DFT results

| crystal | space group | method | net spin moment [μB per atom] |
|---|---|---|---|
| La2Th3O | C2/m | r2SCAN | 0.0 |